Computed values

1. Sr$_3$GeH$_2$ (space group Cmcm): r2SCAN+rVV10 shifted to the HSE06 gap refractive index n$_a$ at 589 nm 2.71, RI at 589 nm (along b) 4.46, real part of the refractive index for E ∥ c at 589 nm 2.71
2. BiAsS$_3$ (space group Pnma): r2SCAN shifted to the HSE06 gap+SOC refractive index n$_a$ at 589 nm 3.86, RI at 589 nm (along b) 3.99, real part of the refractive index for E ∥ c at 589 nm 3.93
3. RbZn$_2$NpBr$_8$ (space group R$\bar{3}$): r2SCAN+rVV10 shifted to the HSE06 gap refractive index perpendicular to the c axis at 589 nm 1.83, real part of the refractive index for E ∥ c at 589 nm 1.86
4. LiH$_2$C$_5$O$_4$ (space group P$\bar{1}$): r2SCAN shifted to the HSE06 gap n(589 nm) at 30° from c 1.47, real part of the refractive index at 589 nm with the electric field 24° off the b axis 1.90, refractive index n at 41° from [100] (λ = 589 nm) 1.92
5. RbGaO$_2$ (space group I$\bar{4}$2d): r2SCAN shifted to the HSE06 gap refractive index perpendicular to the c axis at 589 nm 1.74, real part of the refractive index for E ∥ c at 589 nm 1.72
6. Rb$_4$Au$_2$SbP (space group Amm2): r2SCAN+rVV10 shifted to the HSE06 gap refractive index n$_a$ at 589 nm 3.43, RI at 589 nm (along b) 2.81, real part of the refractive index for E ∥ c at 589 nm 3.48
7. SrSi$_6$N$_8$ (space group Imm2): r2SCAN shifted to the HSE06 gap refractive index n$_a$ at 589 nm 2.05, RI at 589 nm (along b) 2.05, real part of the refractive index for E ∥ c at 589 nm 2.09
8. TlCaO2Cl (space group P21/m): r2SCAN shifted to the HSE06 gap RI at 589 nm (along b) 1.84, refractive index at 589 nm normal to the bc plane 1.85, real part of the refractive index for E ∥ c at 589 nm 2.06